Simulation summary

Interstitial C next to interstitial C in 4H-SiC (space group P63mc) (net spin 0 μB at charge +2 and 1 μB at charge +1) was studied in HISS + one-dimensional multiphonon theory with HSE06 coupling (remark: such values missed their lab check badly, and real capture can be far faster), where its σ_p(T = 300 K) for direct multiphonon capture of a hole at a defect of charge +1 equals 1.7e-18 cm².